Simulation summary

| Crystal | Case | Theory | Remark | Ga 2p3/2 binding energy shift relative to the substrate peak [eV] |
|---|---|---|---|---|
| a-InGaZnO4 (6.9 OH/nm²) | surface Ga atom (bonded to 3 O, and to O of the adsorbate; 1.1 Å below the adsorbate-free surface's top heavy atom) beside the adsorbed product of the step O-GaMe2* + H2O → O-GaMe(OH)* + CH4 (earlier: GaMe3 binds at O-H and loses Me as CH4), adsorption density 0.86 nm⁻² | HSE06 ΔSCF on r2SCAN+rVV10 geometries | its lab check passed, but had no case like this; one small patch, and a learned potential made the glass; the surface is metastable, as it has a lower form; the product may have lower forms | 0.84 |